Calculated properties

We ran hybrid DFT (HSE06) on yttrium thallium selenide (YTlSe2) (space group R-3m) and found that its calculated E_g (direct) is 2.622 eV.

We ran DFT-PBEsol on ordered Sc0.5In0.5N (space group P4/nmm) (superlattice with 2/2 periodicity) and found that its volume is 11.9 Å³ per atom.

When tantalum vanadium carbide (TaVC2) (space group R3m) is calculated with PET-OMat-S (machine-learned potential) (remark: without LO-TO splitting), the top zone-centre optical mode is 630 cm^-1.

When magnesium gold antimonide (MgAuSb) (space group F-43m) is calculated with DFT (LDA), the volume is 21.8 Å³ per atom.